Simulation summary

* clean germanium (001) surface with a 2×1 reconstruction, neutral Te atom on Ge's site, 1.28 nm² cell: HSE06-D3(BJ)//r²SCAN+rVV10 (remark: r2SCAN+rVV10 missed its lab check; includes a rearrangement of the surface; may include the trapping of the dopant's carrier; the dopant has lost some of that site's bonds) segregation energy from layer 9 to layer 4 (beneath a dimer row), negative if favorable -1.05 eV
* clean Si(001)-2×1, strained by +1.5% in its plane, neutral Al atom on Si's site, 2.44 nm² cell: rev-vdW-DF2//r²SCAN+rVV10 (remark: r2SCAN+rVV10 missed its lab check; a bare dimer is flat rather than buckled in some state; includes a rearrangement of the surface; may include the trapping of the dopant's carrier; on this stretched face a flat dimer may be lower) segregation energy from layer 9 to layer 4 (beneath a dimer row), negative if favorable -0.06 eV
* H-saturated Si(001)-(2×1) with in-plane strain εxx = εyy = −3.0%, neutral S atom on Si's site, 2.22 nm² cell: r²SCAN+rVV10 (remark: this method missed its lab check; a carrier lies partly on the slab's underside) E_seg from layer 9 to layer 4 under a dimer row, negative if favourable 0.06 eV, E_seg(9→6), negative if favourable 0.01 eV